{"compound": "cubic silicon carbide (SiC)", "space_group": "F-43m", "system": "Nb_Si at the Si core of the 90° Shockley partial dislocation, Burgers vector 1/6⟨112⟩, line along ⟨110⟩, glide plane (111), core structure: glide set, with the double-period reconstruction, one defect per 12.3 Å of line", "method": "r²SCAN", "remark": "not checked against measurements", "transition level above the bulk valence band (+1/0, at the core) [eV]": 1.37}